When Mo$_{3}$Pd (Pm$\bar{3}$m) is calculated with DFT (PBEsol) (remark: without LO-TO splitting), the highest-frequency Γ mode without LO–TO splitting is 241 cm-1.